DFT results

crystal, space group, theory, D(E) averaged from about 0.4 eV below to about 0.4 eV above E_F [states/eV per atom]
Cu9Cd2Ge, P4/mmm, LDA, 0.275